First-principles data

Task: estimate the DFT (PBEsol) result for Cd1 Sn4 Te5 (space group I4/mmm, No. 139).
Answer: density of states within about 0.4 eV of the Fermi energy 0.175 states/eV per atom

Q: What does HSEsol give for a neutral O monovacancy (V_O) (site 5 of 5) in Ba2 H1 O6 Os1 (space group Cm, No. 8) (30-atom cell) (remark: not the ground state; doubtful)?
A: The calculated maximum bandgap in the neighbourhood of the Fermi energy is 0.361 eV.